Calculated properties

compound  symmetry  system  functional  result
trigonal S4SnW  P-3m1  neutral Sn vacancy, 48-atom simulation cell  HSE06+D3(BJ)  calculated E_gap (HOMO-LUMO) 0.000 eV
(100)-oriented tetragonal CaFSe2Y surface  P4/nmm  7.9 Å slab  BEEF-vdW  ionisation energy 5.15 eV